crystal; space group; system; functional; remark; result; expt.
Ge6SiC; No. 156; -; GGA-PBE; -; mean density of states in a window of roughly ±0.4 eV centred on EF 0.106 states/eV per atom; -
CrPAs; C2/m; neutral P-on-As antisite, 36-atom cell, from the pure elements; SevenNet-l3i5 (machine-learned potential); -; formation energy E_f -0.37 eV; -
ZnMnBr4; No. 10; nanosheet, 1 layer; rev-vdW-DF2; -; ionization energy 6.10 eV; -
VNb2Ta3N6; No. 174; -; PET-OMat-S (machine-learned potential); -; B0 286 GPa; -
Cu3Se2(100) surface; No. 113; 9.4 Å film; GGA-PBEsol; -; "average nearest-neighbor distance 2.338 Å; film thickness (nucleus to nucleus) 9.133 Å; shortest interatomic distance 2.296 Å"; -
BaGa2H2; P-3m1; F substituting for H, 1 in 12; LDA; doubtful: it includes the strain energy of another functional's geometry; energy of substitution -4.14 eV; -
La2O3(0001) surface; No. 164; 5.9 Å film; r²SCAN; -; theoretical VBM–CBM gap 4.41 eV; bulk La2O3 (P-3m1): band gap 5.4 eV
AlBiO3(001) surface; No. 12; 13.5 Å film; revTPSS; doubtful: it includes the strain energy of another functional's geometry; specific surface energy 0.44 J/m^2; -